First-principles data

[DFT (PBEsol)] SnSiO4 (Cmmm): cell volume per atom = 10.0 Å³/atom
[DFT (PBE)] Zn2SSe (Cm): cell volume per atom = 22.3 Å³/atom
[r2SCAN meta-GGA] SnMg2P2 (P-4m2): cell volume per atom = 21.1 Å³/atom
[PBE+D3(BJ)] NiPS3 (C2/m) (remark: not the ground state): cell volume per atom = 17.8 Å³/atom